First-principles data

crystal & space group & method & result \\
\hline
Cu$_5$Ca & P6/mmm & DFT (r2SCAN) & hyperbolic window width ΔE 0.00 eV; chroma 6; lightness L* 84; a* (redness/greenness) -1; yellowness (b*) 6; smallest principal value of ħω_p 5.53 eV \\
SnSbTe$_4$ & P-3m1 & r²SCAN+rVV10 & hyperbolic window width ΔE 0.00 eV; chroma 2; lightness L* 87; a* (redness/greenness) -1; yellowness (b*) -2; solar absorption efficiency of a flat surface 32 % \\